First-principles data

According to DFT (PBEsol), rhombohedral PbCdO<sub>3</sub> [R-3, #148] (fixed CdSnO<sub>3</sub> cell) (remark: without LO-TO splitting) has a highest-frequency Γ mode without LO–TO splitting of 592 1/cm.

At the HSE06+D3(BJ) level, monoclinic In<sub>4</sub>Se<sub>3</sub>S<sub>3</sub> [Cm, #8] shows a cell volume per atom of 23.3 Å³/atom.

According to PET-OMAD-S (machine-learned potential), Ca3PbF8 [Pm-3m] (+0.8% biaxial strain in the (001) plane) has a total energy per atom referenced to zero strain of 0.884 meV per atom and an average of the two in-plane principal stresses (tension taken as positive) of 1.236 GPa.

At the DFT (PBEsol) level, cubic TlNiRhCd [F-43m, #216] shows a lowest optical-branch frequency at the BZ center (negative for an imaginary mode) of 113.7 1/cm.